Computed values

[DFT (PBEsol)] Sn2Ge2S4Te3Se, nanosheet (remark: doubtful: the cell and its end members may not have kept one structure): energy of mixing from SnGeS2Se2 and SnGeS2Te2 as such sheets = 9.543 meV/atom